Compound  Space group  Method  Vibrational Helmholtz energy A$_{vib}$ at 50 K [meV/atom]  Vibrational Helmholtz energy A$_{vib}$ at 100 K [meV/atom]  Vibrational Helmholtz energy A$_{vib}$ at 200 K [meV/atom]  Vibrational Helmholtz energy A$_{vib}$ at 298 K [meV/atom]  Vibrational Helmholtz energy A$_{vib}$ at 600 K [meV/atom]  Vibrational Helmholtz energy A$_{vib}$ at 1000 K [meV/atom]
Mn$_{15}$O$_{20}$Br$_{6}$  Fm$\bar{3}$m  r2SCAN+U  63  61  51  33  -58  -234